Simulation summary

Q: What does DFT (r2SCAN) give for SrGe (space group P212121)?
A: The formation energy is -0.65 eV per atom.